Simulation summary

According to DFT-r2SCAN, Al3P2As in P3m1 (at 1 GPa) has a ΔV/V of -1.130 %. At the DFT-PBEsol level, Al<sub>2</sub>Ag<sub>2</sub>SeS<sub>3</sub> in C2, #5 shows a static ε<sub>r</sub> of 8.7.